Simulation summary

| Compound | Case | Functional | Remark | Result |
|---|---|---|---|---|
| F dopant at the O site of amorphous In-Zn-O with cation ratio In:Zn = 1:3 | charge +1, as a fluoride ion, with F bonded to Zn at 2.10 Å, Zn at 2.14 Å, Zn at 2.25 Å, In at 2.34 Å | r2SCAN | a learned potential made the glass | highest local vibrational mode frequency of the defect (harmonic, frozen host) 312 cm-1; Bader charge on that F atom -0.81 e |
| anatase cell of 8 TiO₂ units with 1 Ga and 1 V occupying Ti positions | minimum-energy configuration among those examined, no residual stress, sp. gr. P-42m, anatase parent-cell axes (a ≤ b), monodomain at constant strain and 0 K | r2SCAN+rVV10 with PBEsol's Born charges and ε∞ | this method missed its lab check | mean static dielectric constant ε_0 52.7; ε_s along a 63.9; static dielectric constant along b 63.9; ε_c(0) 30.4 |
| Re-substituted 2H-MoSe₂ (P63/mmc, 2% of Mo replaced, N_Re = 3.2×10²⁰ cm⁻³) | layered bulk, neutral dopants in a periodic supercell, undoped r2SCAN+rVV10 lattice parameters, without SOC | r2SCAN on r2SCAN+rVV10 geometries | not checked against measurements; the sampled k-points may miss some valleys | electron Fermi energy (E_F − E_c) with the donors replaced by host atoms and their electrons compensated by jellium 0.083 eV |
| TaCl₅ on CH₃-passivated amorphous SiO₂ with 4.1 Si-bound CH₃ groups per square nanometre | adsorbed as the whole molecule, 0.69 per square nanometre | r2SCAN+rVV10 | one small patch, and a learned potential made the glass | net Bader charge of the adsorbate -0.03 e; VL shift upon adsorption 0.53 eV |